Simulation summary

## O(2×2)/Ru(0001) surface with hcp-site O at 1/4 ML coverage, Br atom (bonded to 3 Ru of the surface) of reacted TiBr4 (split into Br3Ti (on O and Ru) and Br (on Ru)), areal coverage of 0.99 per square nanometer
r²SCAN on r²SCAN+rVV10 geometries results
remark: other products may be lower
Br Bader charge (ground state): -0.31 e
Bader charge of Br with the core hole (hole charge included): 0.07 e
number of electrons gained by the adsorbate on core-hole formation from Bader analysis, which overestimates the charge transfer: 0.69

## bare (110)-oriented molybdenum surface, Br atom (in BrSi; bonded to Si) of reacted SiBr4 (split into BrSi (on Mo) and 3 × Br (on Mo)), areal coverage of 0.89 per square nanometer
r²SCAN on r²SCAN+rVV10 geometries results
remark: other products may be lower; a charge-transfer final state, so the main line may lie higher
Bader charge of Br with the core hole (hole charge included): -0.05 e
number of electrons gained by the adsorbate on core-hole formation from Bader analysis, which overestimates the charge transfer: 0.88

## hydroxylated anatase TiO<sub>2</sub> (001) facet with 4.7 singly coordinated OH groups per nm², Br atom (in Br2HOTi; bonded to Ti; one of 2 alike) of the adsorbed product of the step O-TiBr3* + H2O → O-TiBr2(OH)* + HBr (earlier: TiBr4 binds at O-H and loses Br as HBr), areal coverage of 0.78 per square nanometer
r²SCAN on r²SCAN+rVV10 geometries results
remark: the real surface's full reconstruction is left out; the product may have lower forms
Br Bader charge (ground state): -0.51 e
Bader charge of Br with the core hole (hole charge included): 0.14 e
number of electrons gained by the adsorbate on core-hole formation from Bader analysis, which overestimates the charge transfer: 0.25

## NW (No. 221), Br at a vacancy trap on the W sublattice, Br with 3 W and 7 N neighbors, host N shifted to off-lattice positions
r2SCAN meta-GGA results
QTAIM atomic charge q(Br): -0.48 e
Br Bader volume: 18.4 Å^3

## Cu (No. 225), bound vacancy–bromine pair, Br at a site neighboring 12 Cu
r2SCAN meta-GGA results
QTAIM atomic charge q(Br): -0.46 e
Br Bader volume: 17.2 Å^3

## bare, distorted (100) surface of cubic TaN, Br atom (bonded to Ta of the surface; one of 2 alike) of reacted Br2 (split into 2 × Br (on Ta)), areal coverage of 0.65 per square nanometer
r²SCAN on r²SCAN+rVV10 geometries results
remark: the thin slab distorts; the surface is metastable, as it has a lower form; other products may be lower
Br Bader charge (ground state): -0.61 e
Bader charge of Br with the core hole (hole charge included): 0.02 e
number of electrons gained by the adsorbate on core-hole formation from Bader analysis, which overestimates the charge transfer: 0.41